Calculated properties

According to rev-vdW-DF2, Cl substituting for one Al atom in the outermost atomic layer of Al-terminated RuAl(100) (remark: this method missed its lab check on pure metals; metastable, as the impurity lies over 1 eV lower away from the site) has a substitution energy (Cl taken from gaseous HCl minus ½ H2, Al returned to solid Al) of 2.15 eV and a segregation energy (from the like site 5.8 Å deep, negative if this site is favored) of -2.59 eV.
According to r²SCAN+rVV10 on rescaled rev-vdW-DF2 geometries, Ge_Rh in the first atomic plane of stepped Rh(211) (remark: the same calculation in rev-vdW-DF2 missed its lab check on pure metals; the slab may have a lower magnetic state) has a substitution energy (Ge taken from solid Ge, Rh returned to solid Rh) of -2.33 eV and a segregation energy (from the like site 4.5 Å deep, negative if this site is favored) of -1.68 eV.
According to r²SCAN+rVV10 on rescaled rev-vdW-DF2 geometries, W_Ti in TiSi2(111) (C54 phase, Si-terminated, site depth 1.8 Å) (axes a < b < c) (remark: the same calculation in rev-vdW-DF2 missed its lab check on pure metals; the clean surface is partly reconstructed) has a substitution energy (W taken from solid W, Ti returned to solid Ti) of 1.32 eV and a segregation energy (from the like site 4.7 Å deep, negative if this site is favored) of 0.50 eV.
According to rev-vdW-DF2, substitutional O at a top-layer Al site of the Al/Sc-terminated Al3Sc(111) surface (O relaxes off the site) (remark: this method missed its lab check on pure metals; metastable, as a structure with a displaced host atom lies lower) has a substitution energy (O taken from gaseous H2O minus H2, Al returned to solid Al) of -0.51 eV and a segregation energy (from the like site 4.9 Å deep, negative if this site is favored) of -0.76 eV.
According to BEEF-vdW on rescaled rev-vdW-DF2 geometries, one Ga atom in Pt(111) (substitutional site, top surface layer) (remark: the same calculation in rev-vdW-DF2 missed its lab check on pure metals) has a substitution energy (Ga taken from gaseous GaH3 minus 3/2 H2, Pt returned to solid Pt) of -3.11 eV and a segregation energy (from the like site 4.6 Å deep, negative if this site is favored) of -0.07 eV.
At the PBEsol on r²SCAN geometries level, In on Ti's site in amorphous Ti42C17N41 (mean over sites) (remark: not checked against measurements; a learned potential made the glass) shows a substitution energy (against bulk In and bulk Ti) of 5.14 eV.
At the RPBE on rescaled rev-vdW-DF2 geometries level, P_Ru in the first atomic plane of stepped Ru(10-15) (remark: the same calculation in rev-vdW-DF2 missed its lab check on pure metals) shows a substitution energy (P taken from gaseous PH3 minus 3/2 H2, Ru returned to solid Ru) of -2.13 eV and a segregation energy (from the like site 3.9 Å deep, negative if this site is favored) of -2.80 eV.
At the BEEF-vdW on rescaled rev-vdW-DF2 geometries level, Ta in place of one Si atom 0.6 Å below the Ni-terminated δ-Ni2Si(100) surface (axes b < a < c) (remark: the same calculation in rev-vdW-DF2 missed its lab check on pure metals; the clean slab may be magnetic) shows a substitution energy (Ta taken from solid Ta, Si returned to solid Si) of 1.69 eV.